Computed values

1. tetragonal MgAg2SnSe4 (space group #121): PBEsol mean atomic volume 26.8 A^3/atom
2. tetragonal ZrIn2Si (space group #139): PBEsol heat of formation -0.26 eV atom⁻¹
3. CdSn2Se2Te (space group P3m1), +3% biaxial strain in the (0001) plane, other dimensions held: r2SCAN wavenumber of the lowest-lying optical phonon at the Brillouin zone centre (negative if imaginary) 25.01 cm^-1
4. Sr2Sc2O5 (space group P4/mmm), on the lattice of Ba2Sc2O5: r2SCAN average distance from each atom to its closest neighbor 2.230 Å, average distance from the Sr site to the atoms in its nearest-neighbour shell 2.928 Å
5. tetragonal LuScV2O8 (space group #119): r2SCAN wavenumber of the lowest-lying optical phonon at the Brillouin zone centre (negative if imaginary) 96.54 cm^-1
6. tetragonal ordered GaAs0.2Sb0.8 (space group #119): PBEsol (remark: without LO-TO splitting) highest phonon wavenumber at q = 0 (without LO–TO splitting) 238 cm^-1
7. trigonal InAl3P3Sb (space group #156): HSE06 calculated electronic band gap 1.05 eV
8. tetragonal CoAu3 (space group #123): r2SCAN (remark: not the ground state) mean atomic volume 16.2 A^3/atom
9. L12 VPd3, +1.5% uniaxial strain along [111]: PBEsol (remark: not the ground state; doubtful) magnetic moment per atom 0.30 μB/atom
10. rhombohedral ordered In0.2Ga0.8As (space group #160): PET-OMat-S (machine-learned potential) heat of formation -0.29 eV atom⁻¹
11. orthorhombic W3Mn (space group #65): PBEsol DOS within ~0.2 eV of EF 0.666 states/eV per atom, average vF 4.679 10⁵ m/s, spin polarization near the Fermi level 29.51 %, maximum local spin moment 1.667 μ_B
12. tetragonal NbRh2Pt (space group #123): PBEsol heat of formation -0.62 eV atom⁻¹
13. hexagonal LaPdPb (space group #186): LDA (remark: doubtful: it includes the strain energy of another functional's geometry) heat of formation -0.71 eV atom⁻¹
14. tetragonal Mn2FeCoAl8 (space group #139): PBEsol+DMFT calculated electronic band gap 0.00 eV
15. tetragonal Sc3PTe2 (space group #139): PBEsol ρ 5.191 g/cm^3, average distance from each atom to its closest neighbor 2.639 Å, lattice parameter a 3.926 Å, unit-cell edge length c 17.48 Å, mean bond length between the Sc site and its 6 nearest neighbours 2.848 Å
16. NbMn4In (space group F-43m): r2SCAN (remark: without LO-TO splitting) highest phonon wavenumber at q = 0 (without LO–TO splitting) 390 cm^-1
17. rhombohedral InAl4N2P3 (space group #160): HSEsol calculated smallest direct gap 0.537 eV
18. orthorhombic Mo4C3Si (space group #25): HSE06 calculated electronic band gap 0.00 eV
19. tetragonal ordered Sn0.25Si0.25Ge0.5 (space group #115): PBEsol bulk modulus 64 GPa
20. tetragonal Sr2AgZn (space group #123): r2SCAN phonon-limited in-plane resistivity ρab at room temperature 26.09 micro-ohm cm, phonon resistivity ρph parallel to c at room temperature 23.45 micro-ohm cm, EPC constant λ 0.543, mean free path le of conduction electrons at room temperature 5.364 nm
21. tetragonal Hf3BC3 (space group #123): r2SCAN DOS within ~0.2 eV of EF 0.167 states/eV per atom
22. SrSe2 (space group C2/c): HSE06 calculated smallest direct gap 1.540 eV
23. orthorhombic LaCu (space group #62): PET-OMAD-S (machine-learned potential) (remark: doubtful: it relaxed to a cell whose proportions differ from the given one's by over 8%; without LO-TO splitting) highest phonon wavenumber at q = 0 (without LO–TO splitting) 244 cm^-1
24. rhombohedral Ga4AlBN6 (space group #146), -2% uniaxial strain along [0001]: r2SCAN (remark: without LO-TO splitting) highest phonon wavenumber at q = 0 (without LO–TO splitting) 822 cm^-1